Formula, Symmetry, Case, Functional, Remark, Result
Rh2Ga9, Pc, "r2SCAN structure, axes b < a < c", r2SCAN + SOC + Boltzmann transport with a constant relaxation time, the same calculation in r2SCAN missed its lab check on Hall coefficients for a constant mean free path, "ordinary ⟨RH⟩ (295 K, B → 0, orientation average) -1.50 ×10⁻¹⁰ m³/C"
amorphous phase of In-Ga-Zn-O with 4:1:1 cation stoichiometry, -, "O atom (neighbours Ga at 1.85 Å (which has 4 O), In at 2.16 Å (6 O), In at 2.16 Å (5 O); 2.09 Å from the defect) at an O vacancy (charge +2; the missing O was bonded to 2 In and 1 Ga; nearest metals In at 2.1 Å, In at 2.2 Å, Ga at 2.2 Å, In at 3.2 Å and In at 3.9 Å)", r2SCAN with a full core hole, such values missed their lab check; a learned potential made the glass, defect-induced shift of the same atom's O K-edge onset -0.20 eV; shift in the center of gravity of the O K-edge absorption relative to the same atom without the defect -0.14 eV
"clean, 2×1-reconstructed (001) face of silicon", -, "band of the Si-H stretch of SiH2 bonded to C and Ge (2 modes per cell) at the reacting site after the step SiH3CH3(g) → SiH2CH3* + H* (at the two atoms of one dimer (bare Si and bare Ge)), 2.4 nm² cell", rev-vdW-DF2, the product may have lower forms, mean length of the bonds involved in the stretch 1.499 Å
gas-phase reaction e + WSF4 → WF4 + S⁺ + 2e, -, -, CCSD(T)//ωB97X-D3(BJ), not checked against measurements, 0 K thermochemical limit for the reaction 15.10 eV
reaction of HF with InCl2(H2O)–SbH2 (model compound for InSb) that cleaves the In–Sb linkage in aqueous solution, -, "3 further explicit waters, etchant at 1 mol/L, a path on which the metal first binds the new group", ωB97M-V/SMD//B3LYP-D4, "this method missed its lab check; the metal has fewer neighbors than in many solids, so may react far more easily than its film; the metal may hold too few waters; ωB97M-V's barriers on metals are below measured ones", ΔG‡ at 25 °C (maximum rise in G from the reactants or any prior minimum) 100.6 kJ/mol; log10 of the per-bond transition state theory rate in s⁻¹ at 25 °C in 1 M etchant -4.8
polar o-phase (Pca21) ZrO2 containing uncompensated O vacancies at a site concentration of 4.69%, -, "stress-free, Zr32O61 cell, single domain, axis 1 the long one and 3 along the polarization as counted from fluorite", r²SCAN, not checked against measurements, elastic stiffness coefficient c11 (Voigt notation) 350 GPa; elastic stiffness coefficient c22 (Voigt notation) 361 GPa; elastic stiffness coefficient c33 (Voigt notation) 325 GPa; elastic stiffness coefficient c23 (Voigt notation) 113 GPa; elastic stiffness coefficient c13 (Voigt notation) 102 GPa; elastic stiffness coefficient c12 (Voigt notation) 140 GPa
gas-phase reaction P(nPr)3 → PH(nPr)2 + propene, -, -, PBE0-D3(BJ), not checked against measurements, one-step activation enthalpy at 298 K 284.5 kJ/mol; molar entropy of activation for one step at 298 K and 1 bar 8 J/(mol K)
fluorinated (10-10) facet of wurtzite-phase ZnO carrying 11.9 F per square nanometre, -, "reaction Zn(PEt3)2* + 2 F* → Zn vacancy + ZnF2(PEt3)2(g) at a top Zn atom (originally bonded to 4 F and 1 O), 1.34 nm² cell", ωB97M-V//r2SCAN+rVV10, "not checked against measurements; a state may be metastable; crowded by its periodic images; the surface is metastable, as it has a lower form", energy to desorb the etch product 3.85 eV
bare tungsten(110), -, "trimethylaluminium adsorbed on a full inhibitor layer of aniline (bound by aniline → C6H6N* + ½ H2; 2.0 per nm²), 1.48 nm² cell", transition-state theory on rev-vdW-DF2//r2SCAN+rVV10, not checked against measurements; with estimated vibrations, Arrhenius desorption activation energy of the intact molecule at 250 °C 1.19 eV; log10 of the rate constant for non-dissociative desorption in s⁻¹ at 150 °C 5.1; log10 of the rate constant for non-dissociative desorption in s⁻¹ at 250 °C 7.8; log10 of the rate constant for non-dissociative desorption in s⁻¹ at 350 °C 9.6
amorphous In-Ga-O with In:Ga = 3:1, -, "O atom (bonded to 4 In; 3.11 Å from the defect) at an O vacancy holding one H (charge +1; as H on metal; the missing O was bonded to 4 In; nearest metals In at 2.1 Å, In at 2.2 Å, In at 2.3 Å, In at 3.0 Å and Ga at 3.3 Å)", LAK on r2SCAN geometries, such values missed their lab check; a learned potential made the glass, ¹⁷O C_Q 1.71 MHz
O3 on free-standing monolayer MoS2 with 1/16 of the top-layer S atoms removed, -, "coverage 0.72 per nm², reacted: split into O (on Mo) and O2 (unbound), 1 O-O bond opened", rev-vdW-DF2//r2SCAN+rVV10, not checked against measurements; other products may be lower, reactive adsorption energy from the gas (negative if exothermic) -5.67 eV
splitting of the silicon model compound SiH(SiH3)2-SiH3 at the Si-Si bond by HCl in water, -, "3 further explicit waters, etchant at 1 mol/L, its parts already together, direct path with no adduct", ωB97M-V/C-PCM//B3LYP-D4, this method missed its lab check; the change with temperature is unreliable, per-bond log10 TST rate (rate in s⁻¹) for 1 M preassociated etchant at T = 80 °C -10.1
the reaction SiCl3CH3* → SiCl2CH3* + Cl* on Ni/Si-terminated NiSi(111), -, -, rev-vdW-DF2, this method missed its lab check, "activation energy from the adsorbed reactant 0.60 eV; transition-state level on the energy profile, with the gas-phase reactant as zero 0.15 eV"
an O vacancy near the interface of SiO2 on Si(001) (model 3), -, "5.6 Å into the amorphous SiO2 from interface 1, at a site bonded to 2 Si", HSE06, one site in one model, net magnetic moment (spin only) in charge state 0 0.00 Bohr magnetons; R_min(Si-Si) across the vacancy (charge 0) 2.53 Å
wurtzite AlN with Y on 8.33% of the cation sites, -, "(0001) film at -2% biaxial strain, one quasi-random Al44Y4N48 cell", r²SCAN, not checked against measurements, "clamped static relative permittivity perpendicular to the c axis 8.22; c-axis static dielectric constant, strain-clamped 9.83"
"methylated amorphous SiO2 as a model for SiOCH, with 2.8 Si–CH3 nm⁻² and 1.4 OH nm⁻²", -, "reaction OH* + MeSH → SMe* + H2O (MeSH = methanethiol), 1.45 nm² cell", ωB97M-V//r2SCAN+rVV10, r2SCAN+rVV10 missed its lab check on barriers; one patch of a glass that a learned potential made; the slab may have a lower form, activation barrier from the adsorbed state 1.75 eV; ETS relative to the separated reactants 1.21 eV
amorphous SiO_x (x = 1.5) in a supercell of composition Si44O66, -, "reaction Si-O + H2O → Si-OH + H-O of one molecule with one Si-O bond, at one 1.6 Å bond picked as typical, with the attacked Si bonded to 4 O, and the leaving O to 2 Si at an angle of 156° to the bond", PBE0-D3(BJ) on r2SCAN+rVV10 geometries, the glass is a bond-switching model, "theoretical E_LUMO − E_HOMO at Γ for the starting cell without the molecule 4.58 eV; theoretical Γ-point electronic gap of the cell in the initial state (molecule in place, not yet reacted) 4.42 eV"
Ti(cyclo[CCHCHCHCH])(N(CH3)2)3 adsorbed on N/Ti-terminated TiN(100), -, -, r2SCAN+rVV10//rev-vdW-DF2, the same calculation in rev-vdW-DF2 missed its lab check, "formation energy taking Ti(s), CH4(g), NH3(g) and H2(g) as the reference states 8.33 eV"
gas-phase dissociative electron attachment e⁻ + InMe2(NSi2H6) → InMe(NSi2H6)⁻ + CH3, -, -, r2SCAN-D4//ωB97X-D3(BJ), not checked against measurements, 0 K thermochemical limit for the reaction 0.33 eV
Cu_W in a-W64B20N16, -, mean over sites, RPBE on r2SCAN geometries, not checked against measurements; a learned potential made the glass, E_sub (vs. bulk Cu and bulk W) 0.79 eV
charge-compensated La/Ge co-doped polar orthorhombic Hf0.5Zr0.5O2 (Pca2_1) with La on 6.25% and Ge on 3.12% of cation sites and vacancies on 1.56% of O sites, -, "stress-free, one quasi-random Zr15Hf14La2GeO63 cell, uniform polarization reversal with oxygen crossing the cation planes, through Pbcm", LDA, the same calculation in r2SCAN+rVV10 missed its lab check; real films switch at far lower fields, "intrinsic Ec from the steepest slope of the path (forward) 12.5 MV/cm; backward-switching intrinsic Ec, from the steepest gradient of the energy–polarization path 18.1 MV/cm"
a single Ru adatom on Mo(110) with Zr in a quarter of its top layer, -, -, PBEsol, the same calculation in r2SCAN+rVV10 missed its lab check on metal adatoms; the added element's arrangement is assumed, adsorption energy relative to the free atom (negative = bound) -7.290 eV
P63mc GaN containing 1.2×10²¹ cm⁻³ of Sn_Ga substitutional defects (2.78% of Ga sites), -, "periodic array of neutral dopants, at the undoped r2SCAN lattice, no spin-orbit coupling", HSE06 on r2SCAN geometries, this method missed its lab check, theoretical ΔEg on doping (host-like band edges) -0.231 eV
amorphous Si3N4 with surface densities of 4.3 NH2 and 4.3 NH per nm², -, "reaction N-H* + MoCl5 → N-MoCl4* + HCl at a full inhibitor layer of methanesulfonic acid (bound by MeSO3H + NH2* → CH3SO3* + NH3; 3.4 per nm²), less one molecule per cell,, 1.16 nm² cell", r2SCAN+rVV10, not checked against measurements; its edge-sharing tetrahedra may be unusually reactive; one patch of a glass that a learned potential made; the slab has a lower form, "ETS relative to the separated reactants -0.37 eV; activation barrier from the adsorbed state 0.73 eV; shift of the transition-state energy by the inhibitor, inhibited less uninhibited surface, each at its best site 0.63 eV; reaction energy to the adsorbed products, relative to the separated reactants -0.77 eV; overall reaction energy, separated reactants to separated products 0.40 eV"